DFT results

Crystal; Symmetry; Case; Theory; Remark; Equilibrium Ea for P-vacancy-assisted diffusion from the ground-state site, Mo-rich [eV]; P-rich equilibrium activation enthalpy of diffusion via V_P, with its most stable site as the zero of energy [eV]
molybdenum phosphide; P-6m2, No. 187; Be in solid solution, rich limits set by the pure elements or spontaneous vacancies, ignoring other compounds; DFT (r2SCAN); this method missed its lab check; 3.92; 5.77